According to PET-OMat-S (machine-learned potential), BaSrMgReO<sub>6</sub> in No. 216 has a modulus of rigidity (Hill average) of 68.48 GPa, an aggregate Young's modulus Y (VRH) of 174.3 GPa, an elastic modulus C<sub>11</sub> of 203.4 GPa, an elastic modulus C<sub>12</sub> of 90.12 GPa, an elastic modulus C<sub>44</sub> of 77.75 GPa and a polycrystalline Poisson's ratio ν (Hill average) of 0.273.
According to DFT (PBE), CrWCN in No. 160 has a DOS within ~0.2 eV of E<sub>F</sub> of 0.261 states/eV per atom, an average v<sub>F</sub> of 3.984 10⁵ m/s and a maximum site-projected spin moment of 1.307 μB.
According to DFT (PBE), CoAl<sub>2</sub> in No. 139 has an a-axis length of 3.044 angstrom, a length of lattice vector c of 8.346 angstrom, a crystal density of 4.848 g cm⁻³ and a mean NN distance of 2.506 angstrom.
According to DFT (PBEsol), a sheet of Sb2Se2Te (+3% biaxial strain in its plane) has a theoretical bandgap energy of 0.40 eV.
According to DFT (PBE), Mg<sub>8</sub>S<sub>4</sub>Se<sub>3</sub>Te in No. 156 (+2.25% biaxial strain in the (0001) plane, other dimensions held) has a hole eff. mass (directional harmonic avg.) of 0.500 m0, an E<sub>strain</sub> of 8.580 meV per atom and a mean biaxial stress (tension positive) of 2.289 GPa.
Experiment gives unstrained HfO2 (monoclinic, P21/c) a band gap of 5.7 eV. At the HSE06@PBE level, HfO<sub>2</sub> in No. 137 (-1.2% biaxial strain in the (001) plane) shows a theoretical bandgap energy of 6.31 eV.
At the optB88-vdW level, Au<sub>2</sub>Cu<sub>2</sub>In<sub>3</sub>Sn in No. 25 (-0.5% biaxial strain in the (001) plane) shows a theoretical bandgap energy of 0.00 eV.
According to MACE-MPA-0 (machine-learned potential), Ag<sub>2</sub>AuAl in No. 156 (at 2.5 GPa) has a volume of 17.0 Å³ per atom.
According to DFT (PBEsol), SnCuPF in P4/mmm has a bulk modulus of 81 GPa.
At the Stillinger-Weber (force field) level, Hg<sub>3</sub>Se<sub>2</sub>Te in No. 156 shows a lowest zone-center optical phonon frequency (negative if imaginary) of 20.11 1/cm.
According to PET-OMat-S (machine-learned potential), TaMoS<sub>2</sub>Te<sub>2</sub> in No. 156 (remark: doubtful: it includes the strain energy of another functional's geometry) has an E<sub>form</sub> of -0.59 eV atom⁻¹.
According to r2SCAN meta-GGA, Pt3Zn3Sn2 in Pmm2 (-1% uniaxial strain along [100]) has a volume of 16.7 Å³ per atom.
According to MACE-MPA-0 (machine-learned potential), In<sub>2</sub>GaAlO<sub>6</sub> in No. 8 (+3.38% shear strain between [100] and [010]) has an E<sub>strain</sub> of 2.738 meV per atom and a τ of 2.071 GPa.
According to AM05, TlZnLaMoO<sub>6</sub> in No. 216 has a hole eff. mass (directional harmonic avg.) of 1.091 m0.
According to r2SCAN meta-GGA, YSc<sub>4</sub>GaN<sub>6</sub> in No. 65 (+0.8% biaxial strain in the (010) plane) has an E<sub>strain</sub> of 1.795 meV per atom and a mean biaxial stress (tension positive) of 3.000 GPa.
At the TPSS level, TaGe<sub>2</sub> in No. 70 (remark: doubtful: it includes the strain energy of another functional's geometry) shows an E<sub>form</sub> of -0.27 eV atom⁻¹.
At the vdW-DF-cx level, δ-TiCu (+3.6% uniaxial strain along [100]) (remark: without LO-TO splitting) shows a highest-frequency Γ mode without LO–TO splitting of 241 1/cm.
At the r2SCAN meta-GGA level, lautite (CuAsS) in Pnma (+1% biaxial strain in the (001) plane) shows a longest Cu–X distance (X = first-shell neighbor) of 2.386 angstrom and a strain along the (001) plane normal of -1.102 %.
At the SevenNet-0 (machine-learned potential) level, PbTi2NbO6 in R32 shows an E<sub>form</sub> of -2.25 eV atom⁻¹.
According to DFT (PBE), GeSiCSn in No. 8 (-3% biaxial strain in the (001) plane) has a longest Si–X distance (X = first-shell neighbor) of 2.011 angstrom and a strain along the (001) plane normal of 2.277 %.
According to Tersoff (force field), Ge5Si in Imm2 (+1% biaxial strain in the (001) plane) has a volume of 22.4 Å³ per atom.
At the PBE+D3(BJ) level, Co5SbO12 in C2/m (+0.75% shear strain between [010] and [001]) shows a mean NN distance of 1.896 angstrom, a shortest Sb–neighbor distance in the first coordination shell of 2.013 angstrom and a longest Sb–X distance (X = first-shell neighbor) of 2.014 angstrom.
According to MACE-MPA-0 (machine-learned potential), Ti<sub>4</sub>AlC<sub>2</sub>As in No. 187 (+3% uniaxial strain along [1-100], other dimensions held) has an E<sub>strain</sub> of 9.949 meV per atom and a longitudinal stress in uniaxial tension (+) or compression (−) of 7.585 GPa.
At the mBJ level, MgCdPbGeO<sub>6</sub> in No. 146 shows a hole eff. mass (directional harmonic avg.) of 2.007 m0.